First-principles data

bare Cu(111), surface Cu atom (bonded to 9 Cu, and to Si of the adsorbate; level with the adsorbate-free surface's top heavy atom; one of 2 alike) beside the adsorbed product of the step SiH3* → SiH2* + H* (earlier: SiH4 dissociates at its bond to H), coverage 1.14 per nm² by r2SCAN ΔSCF on r2SCAN+rVV10 geometries (remark: its lab check passed, but had no case like this; the product may have lower forms) -> core-level Cu 2p3/2 binding energy (from the Fermi level, calibrated to one measured line) 933.02 eV, core-level Cu 2p3/2 binding-energy shift (relative to the substrate's own line) 0.21 eV, initial-state part of the Cu 2p3/2 shift (relative to the substrate's own line) 0.32 eV, final-state (screening) part of the Cu 2p3/2 shift (relative to the substrate's own line) -0.11 eV